Calculated properties

[HSE06+SOC] Ag3Hg2In3Te8 in P-4, electrons: highest power factor over relaxation time (300 K) = 0.91 ×10¹⁰ W/(m K² s), highest power factor over relaxation time (600 K) = 3.6 ×10¹⁰ W/(m K² s), highest power factor over relaxation time (900 K) = 8.2 ×10¹⁰ W/(m K² s)
[r²SCAN+rVV10] tetragonal In₂Te₅ in #87 (remark: without LO-TO splitting): top optical phonon = 194 cm-1
[HSE06+SOC] monoclinic Li₂ZrO₃, valence-band holes: Seebeck coefficient at 300 K (doping 1e+18 per cm³) = 653 μV/K, Seebeck coefficient at 300 K (doping 1e+19 per cm³) = 456 μV/K, Seebeck coefficient at 300 K (doping 1e+20 per cm³) = 268 μV/K, Seebeck coefficient at 300 K (doping 1e+21 per cm³) = 136 μV/K
[r²SCAN+U and HSE06] GdCrO4 in I4122: largest longitudinal e = 0.00 C/m², largest longitudinal d = 0.0 pC/N, largest shear d = 3.2 pC/N, size of hydrostatic d = 0.0 pC/N, largest longitudinal g = 0.0 mV m/N, largest thickness coupling k2 = 0.0 %